DFT (PBEsol) gives Ga2CuZr6 (P-62m, no. 189) a density of states within about 0.4 eV of the Fermi level of 1.108 states/eV per atom.